{"formula": "AbC/AcB structure of antiparallel (AP) bilayer HfSe2", "case": "under a vertical pressure of 2 GPa, sites lettered from the bottom, anions in capitals", "xc": "optB86b-vdW", "remark": "not checked against measurements", "valence band maximum with respect to the top-surface vacuum level [eV]": -5.530, "conduction band minimum relative to the top vacuum level [eV]": -5.124}
{"formula": "gas-phase reaction Hf(N(CH3)2)3Cp + HOSiH2OSiH2OH → Hf(OSiH2OSiH2OH)(N(CH3)2)3 + CpH", "case": "second reactant: a molecular model of a pair of neighbouring silanols; surface modeled: silica", "xc": "ωB97X-D3(BJ)", "H-C distance (new bond, second product) [angstrom]": 1.11, "Mayer bond index for the H-C bond formed in the second product": 0.92}